Calculated properties

HSE06 hybrid DFT predicts that InGa2Al3Sb6 in P3m1 has an electron effective mass m* of 0.08 m_0.
rVV10 predicts that Hf2SnSe4Te2 in C2/m has an average DOS within approximately ±0.4 eV of the Fermi level of 0.359 states/eV per atom, a Voigt–Reuss–Hill shear modulus of 12.73 GPa, a VRH Young's modulus of 33.57 GPa, a highest Γ-point phonon frequency of the simulation cell of 202.5 cm⁻¹ and a ν_VRH of 0.319.